Simulation summary

* zinc blende BP in F-43m, Ru_B defect: DD-RSH-CAM ZPL energy for hole capture by the 0 charge state 1.20 eV, Franck-Condon shift dFC for capture of a hole by a center of charge 0 0.32 eV, average phonon energy ⟨ħω⟩ for hole trapping at a defect of charge 0 45 meV, lower-bound estimate of the Huang–Rhys parameter S for hole trapping in charge state 0 7.1, classical nonradiative hole-trapping barrier (defect charge 0 before capture) 0.61 eV, vertical emission energy for radiative hole capture by the 0 state 0.88 eV